Compound & Theory & Remark & ΔG_ads (harmonic approximation, 200 °C, 10 Pa) [eV] & ΔG_ads (harmonic approximation, 300 °C, 10 Pa) [eV] & ΔG_ads (harmonic approximation, 400 °C, 10 Pa) [eV] \\
\hline
SiH2F2 adsorbed on Ni-terminated δ-Ni2Si(100) (axes b < a < c) & optB88-vdW//rev-vdW-DF2 & the same calculation in rev-vdW-DF2 missed its lab check on binding energies & -0.41 & -0.16 & 0.09 \\
CHCOH on the (10-11) surface of ruthenium & RPBE//rev-vdW-DF2 & the same calculation in rev-vdW-DF2 missed its lab check on binding energies & -1.72 & -1.44 & -1.17 \\